Calculations on YPd2Si (space group Pnma) with r²SCAN yield an occupation n_4d per Y atom of 2.0, an yttrium 4d band centre (filled states only, Fermi level at zero) of -2.87 eV, an occupation n_4d per Pd atom of 9.3, a palladium 4d band centre (filled states only, Fermi level at zero) of -3.73 eV, an occupation n_3p per Si atom of 3.0 and a silicon 3p band centre (filled states only, Fermi level at zero) of -3.59 eV.